DFT results

With r2SCAN+D3(BJ), we obtain for an atomically thin sheet of HfZrV2S8 (C2/m, no. 12) (1 layer) a near-Fermi-level density of states (DOS, window half-width ≈ 0.2 eV) of 0.307 states/eV per atom, a DOS spin polarization near EF of 94.25 % and a largest atomic spin magnetic moment of 1.202 μB.
With GGA-PBEsol, we obtain for BaIr2In5 (Immm) a near-Fermi-level density of states (DOS, window half-width ≈ 0.2 eV) of 0.498 states/eV per atom.
With GGA-PBEsol, we obtain for the (110) surface of VSnS4 (Imma) (9.8 Å film) a near-Fermi-level density of states (DOS, window half-width ≈ 0.2 eV) of 0.337 states/eV per atom and a largest atomic spin magnetic moment of 1.035 μB.
With r2SCAN+SOC, we obtain for a (001) slab of Au4Si (C222_1, no. 20) (3.9 Å film) a near-Fermi-level density of states (DOS, window half-width ≈ 0.2 eV) of 0.293 states/eV per atom.
With GGA-PBEsol, we obtain for a (010) slab of Ru2AgCu3 (Amm2, no. 38) (5.0 Å film) a near-Fermi-level density of states (DOS, window half-width ≈ 0.2 eV) of 1.182 states/eV per atom.
Calculations on a (11-20) slab of Mg4IrPtAl2 (P-6m2, no. 187) (6.5 Å film) with GGA-PBEsol (remark: doubtful) yield a near-Fermi-level density of states (DOS, window half-width ≈ 0.2 eV) of 0.528 states/eV per atom.
Calculations on a (010) slab of YC (C2/m, no. 12) (5.2 Å film) with HSE yield a near-Fermi-level density of states (DOS, window half-width ≈ 0.2 eV) of 0.531 states/eV per atom.
Calculations on a (110) slab of Rb2TcCl2I4 (C2/m, no. 12) (18.3 Å film) with r2SCAN+SOC yield a near-Fermi-level density of states (DOS, window half-width ≈ 0.2 eV) of 1.208 states/eV per atom.
Calculations on a (010) slab of UReB4 (Cmmm, no. 65) (4.6 Å film) with rVV10+SOC yield a near-Fermi-level density of states (DOS, window half-width ≈ 0.2 eV) of 0.986 states/eV per atom.
Calculations on a thin (101)-oriented layer of Sc5Pd4Al (about 10 Å thick ({510} on the underlying cubic axes), with Au for the outermost Pd) with GGA-PBEsol yield a near-Fermi-level density of states (DOS, window half-width ≈ 0.2 eV) of 0.793 states/eV per atom.
With r²SCAN, we obtain for a thin (110)-oriented layer of Sc2FePt (about 11 Å thick, with Ru for the outermost Fe) (remark: doubtful) a near-Fermi-level density of states (DOS, window half-width ≈ 0.2 eV) of 0.690 states/eV per atom.
Calculations on a (10-10) slab of Ca3Mg3In2 (P-62m, no. 189) (6.9 Å film) with TM (remark: doubtful) yield a near-Fermi-level density of states (DOS, window half-width ≈ 0.2 eV) of 0.809 states/eV per atom.
Calculations on a (110) slab of Ni4CuAl3 (P4/mmm, no. 123) (4.1 Å film) with HSE (remark: doubtful) yield a near-Fermi-level density of states (DOS, window half-width ≈ 0.2 eV) of 0.357 states/eV per atom.
With HSE, we obtain for a (110) slab of Sc3Rh2Al (P4/mmm, no. 123) (6.8 Å film) (remark: doubtful) a near-Fermi-level density of states (DOS, window half-width ≈ 0.2 eV) of 0.504 states/eV per atom.
Calculations on Nb5Mo4Cu (P4/mmm, no. 123) with HSE yield a near-Fermi-level density of states (DOS, window half-width ≈ 0.2 eV) of 0.662 states/eV per atom.
Calculations on a (10-10) slab of HfCrP (P-62m, no. 189) (5.7 Å film) with r²SCAN yield a near-Fermi-level density of states (DOS, window half-width ≈ 0.2 eV) of 0.447 states/eV per atom, a DOS spin polarization near EF of -60.54 % and a largest atomic spin magnetic moment of 2.529 μB.